a shorted capacitor of polar (Pca21) ZrO2 (001) between WSi2(110) electrodes, 8 cation planes thick, tetragonal WSi2 strained to fit the film, abrupt single-domain model, polarization counted from cubic fluorite; TASK on r2SCAN+rVV10 geometries (remark: the same calculation in HSE06 missed its lab check; the electrode is strained by up to 7.2%); hole barrier (interface that the polarization points toward): 2.48 eV